formula  symmetry  theory  remark  result
NaTmGe  Pnma  DFT-r2SCAN  -  volume per atom 25.5 Å^3/atom
Y₅B  P6₃/mmc  DFT-r2SCAN  the magnetic order is undecided  max. atomic moment 0.48 Bohr magnetons; magnetization 0.06 T; magnitude of the spin polarization at the Fermi level 9 %; magnetic energy difference ΔE = E_other − E_FM (lowest-energy other order) -24 meV per magnetic atom
Ti6Fe24AlSi17  Immm  DFT-r2SCAN  -  formation energy -0.41 eV per atom
VRuAs  P6̄2m  DFT-r2SCAN  -  theoretical density 8.59 g/cm³; formation energy with respect to competing phases 30 meV atom⁻¹; cohesive energy (E_coh) 5.05 eV per atom; total density of states (TDOS) at E_F 0.55 per eV per atom
Li₂RuNbO₆  P2/c  DFT-r2SCAN  -  t_max (frontier d bands) 0.275 eV; frontier d-level spread 0.04 eV; W (frontier d-orbital bandwidth) 1.65 eV; dimensionality of the network of ions linked by large transfer integrals 1
SiSe₂  I4̄2d  r²SCAN+rVV10  -  calculated smallest direct band-gap energy E_g,dir 2.81 eV
LaAuSe  Pnma  r²SCAN+rVV10  the crystal is unstable  ΔE for loss of solid elemental Se 1.49 eV per Se atom
Lu₈Zr₂V₂Mo₃Fe₁₅  R3̄m  DFT-r2SCAN  -  net magnetic moment μ 0.00 μB/atom